{"formula": "orthorhombic GaAlAsSb", "sg": "No. 25", "case": "(100) surface, 10.5 Å thin film", "xc": "HISS", "CBM depth below vacuum [eV]": 4.15}
{"formula": "orthorhombic Ti5WRu6", "sg": "No. 71", "case": "(001) surface, 6.5 Å thin film", "xc": "DFT-HSE06", "remark": "doubtful: it includes the strain energy of another functional's geometry", "E_surf [J/m2]": 2.77}
{"formula": "orthorhombic Hf3Co4Ge2Si2", "sg": "No. 71", "case": "neutral V_{Ge} center, 33-atom host supercell, chemical potentials taken from the elemental phases", "xc": "DFT-HSE06", "remark": "doubtful: it includes the strain energy of another functional's geometry", "defect formation energy [eV]": 3.17}
{"formula": "monoclinic TiWO5", "sg": "No. 8", "xc": "DFT-PBEsol", "remark": "without LO-TO splitting", "highest-frequency Γ mode without LO–TO splitting [cm^-1]": 874}
{"formula": "triclinic TaNb6Ru7", "sg": "No. 2", "case": "W_{Nb} center (8-fold site), 1-in-12 replacement", "xc": "rev-vdW-DF2", "remark": "doubtful: it includes the strain energy of another functional's geometry", "ΔE_sub [eV]": 0.93}
{"formula": "cubic Ag3AuSe2", "sg": "No. 214", "case": "Pb_{Au} center, 1-in-4 replacement", "xc": "DFT-PBEsol", "ΔE_sub [eV]": 0.74}
{"formula": "orthorhombic ZrTiTa2Si8", "sg": "No. 25", "case": "Nb_{Ta} center (site 2 of 2), 1-in-8 replacement", "xc": "HISS", "density of electronic states g(E) within roughly 0.4 eV on either side of the Fermi level [states/eV per atom]": 0.307}
{"formula": "monoclinic La5Ga2", "sg": "No. 15", "case": "Cd_{Ga} center, 1-in-8 replacement", "xc": "DFT-HSE06", "ΔE_sub [eV]": 0.70}